Computed values

[r2SCAN+rVV10] (111) face of silicon whose topmost atoms each carry a single hydrogen atom, surface Si atom (bonded to 2 Si, and to F and N of the adsorbate; 0.5 Å above the adsorbate-free surface's top heavy atom) beside reacted NF3 (split into F2N (on Si) and F (on Si)), areal coverage of 0.87 per square nanometer (remark: other products may be lower): bond length d(Si-Si) = 2.36 Å, Si–F(ads) bond length = 1.61 Å, Si–N(ads) bond length = 1.86 Å